Simulation summary

* 4H-SiC [P63mc, no. 186], substitutional Pd impurity at the Si site, 4H, Si(h) site, charge state -1, 3 unpaired electrons, free-carrier scattering neglected, defect concentration 1×10²⁰ cm⁻³, directionally averaged: HSE06 (partly with r²SCAN force constants) + T-matrix and Boltzmann transport (remark: the same calculation in r2SCAN missed its lab check on dopants that give free carriers; leaves out scattering by the defect's spin or reorientation; from a small supercell, whose images affect the defect strongly) LTC at 300 K with the defect modelled solely by its mass difference ΔM 188 W/mK